DFT results

compound; symmetry; case; method; remark; result; expt.
TaNb6Au; Pm-3; -; PBEsol; -; volume 17.6 Å^3/atom; -
Sc3Sn; P63/mmc; -; HSE06; -; theoretical bandgap 0.00 eV; -
Ti5In; P-62m; +1% biaxial strain in the (0001) plane; r2SCAN; -; theoretical bandgap 0.00 eV; -
ilmenite zinc metastannate; -; +1.2% strain applied along the [0001] axis; HSE06; -; "lattice parameter a 5.281 Å; unit cell dimension c 14.29 Å; D_calc 6.702 g cm⁻³; mean NN distance 2.035 Å; d_min(O–first shell) 2.034 Å; maximum first-shell O–neighbour separation r_max 2.321 Å"; unstrained ZnSnO3 (ilmenite, R-3): a = 5.284, c = 14.091 Å (powder X-ray diffraction)
TaReS3Te; P3m1; -; r2SCAN+D3(BJ); doubtful; volume 20.6 Å^3/atom; -
ZrS; P4/nmm; +1% biaxial strain in the (001) plane; PBEsol; doubtful; avg. Fermi velocity v_F 5.275 10⁵ m/s; -
YOs2GeAs; I4mm; -; HSE03; -; volume 17.6 Å^3/atom; -
FeTaF6; Fm-3m; -2% strain applied along the [001] axis; r2SCAN+rVV10; -; volume 16.0 Å^3/atom; -
KNa4CuO2Se; P4/mmm; -1.5% strain applied along the [001] axis; r2SCAN; -; volume 20.5 Å^3/atom; -
TaNi2Al; Fm-3m; -; WC; -; lowest optical phonon frequency at Γ (imaginary shown as negative) 120.5 cm⁻¹; -
Mg2ZnIn; Cmmm; -; PBEsol; -; bulk modulus 49 GPa; -
Na2HgSiS4; I-42m; -; LDA; -; harmonic average of the effective mass of holes over crystal directions 1.223 mₑ; -
NiAs-type scandium monotelluride; -; -; r2SCAN+rVV10; -; "D(E) averaged from about 0.2 eV below to about 0.2 eV above E_F 0.715 states/eV per atom; avg. Fermi velocity v_F 3.609 10⁵ m/s"; -
MoWO4; P-421m; -; PBEsol; -; E_form -2.01 eV per atom; -
ω-niobium metal; -; +3% strain applied along the [1-100] axis; WC; -; "D(E) averaged from about 0.2 eV below to about 0.2 eV above E_F 0.966 states/eV per atom; avg. Fermi velocity v_F 4.442 10⁵ m/s; strain energy 7.513 meV atom⁻¹; uniaxial stress (tension positive) 4.695 GPa"; -
Ca3PbF8; Pm-3m; (001) biaxial strain, ε = -0.8%; HSE06+BSE; -; "binding energy E_bind of the lowest momentum-direct exciton 1.415 eV; optical gap (lowest bright exciton) 5.603 eV; n at 589 nm including e–h interaction 1.687"; -
Mg2Sn2PAs3; C2; -; LAK; -; volume 27.8 Å^3/atom; -
TiNbGe2Si2; F222; -; PET-MAD-S 1.6 (machine-learned potential); without LO-TO splitting; highest phonon wavenumber at q = 0 (without LO–TO splitting) 366 cm⁻¹; -
Ti6InSn; P-6m2; -; r2SCAN; -; volume 17.9 Å^3/atom; -
MgSn; Pm-3m; -; PBEsol; -; E_form -0.13 eV per atom; -
SrCa2Zr3N6; C2/m; -; PBEsol; doubtful; CBM effective mass 0.23 mₑ; -
Zr3SSe5; P3m1; +1% biaxial strain in the (0001) plane; GFN1-xTB (tight binding); doubtful: it relaxed to a cell whose proportions differ from the given one's by over 8%; theoretical bandgap 0.03 eV; -
BaMg4La; F-43m; -; r2SCAN; -; intrinsic resistivity at 300 K 59.0 micro-ohm cm; -
LaPt2As2; I4/mmm; -; SCAN+rVV10; doubtful: it includes the strain energy of another functional's geometry; E_form -1.10 eV per atom; -
Cd3Zn3Se5Te; P3m1; -; r2SCAN; -; E_form -0.73 eV per atom; -
Cs2Bi2O5; P1; -1.5% uniaxial strain along [100]; PBEsol; -; theoretical smallest direct gap 1.480 eV; -
rock-salt barium monoxide; -; -; r2SCAN+D4; -; volume 21.1 Å^3/atom; -
Ba4Zr3PbO12; Im-3m; -; r2SCAN+rVV10; -; E_form -3.26 eV per atom; -
VTaNbC3; P-3m1; -; HSE06; -; volume 10.3 Å^3/atom; -
Ca2ScTaO6; Fm-3m; -; r2SCAN+D3(BJ)-ATM; -; CBM effective mass 0.56 mₑ; -
LaPt2Sn; R-3m; in the unit cell of LaPt2Ga; PBEsol; -; "D(E) averaged from about 0.2 eV below to about 0.2 eV above E_F 0.571 states/eV per atom; avg. Fermi velocity v_F 6.096 10⁵ m/s; intraband plasma frequency ω_p (isotropic average) 5.837 eV; free-carrier plasma energy in the ab plane 6.398 eV; ħω_p,c 4.510 eV; (ρλ)_avg over directions 10.46 10⁻¹⁶ Ω m²"; -
Rb2KNbO4; I-42m; -; r2SCAN; -; Debye temperature Θ_D from the average sound velocity 182.8 K; -